r2SCAN with HSE06 band edges run on Al7BN8 (Cm), Ba on Al's site, an ordered alloy, on the 4b site with 4 N neighbours at a mean 1.90 Å, in the growth that favours it most, with chemical potentials relative to the elements of -1.12 eV for Ba and -2.23 eV for Al (remark: a lower state may be missing; the host itself is unstable; the chemical potentials are unsure; not converged with the cell's size; not checked against measurements) finished: formation energy with Fermi level at valence band top (charge -1) = 7.16 eV, formation energy with Fermi level in mid gap = 4.62 eV
r2SCAN with HSE06 band edges run on cubic ordered ZnSe₀.₂₅S₀.₇₅ (P4̄3m, cubic), As interstitial defect (Asᵢ), ordered alloy, under the most favorable growth conditions for the defect, Δμ_As = 0 eV relative to the elemental phase (remark: a lower state may be missing; not checked against measurements) finished: formation energy with Fermi level at valence band top (charge +2) = 1.85 eV, formation energy with Fermi level at valence band top (charge +1) = 2.42 eV, formation energy with Fermi level at valence band top (charge 0) = 3.72 eV, formation energy with Fermi level at valence band top (charge -1) = 5.86 eV, formation energy with Fermi level in mid gap = 3.72 eV